Simulation summary

Calculations on CH3CH2CH2C(ads) → CH3CH2CHC(ads) + H(ads) on the Ru(10-11) surface with r2SCAN+rVV10//rev-vdW-DF2 (remark: not checked against measurements) yield a ΔEr (each adsorbed species calculated separately) of -0.10 eV.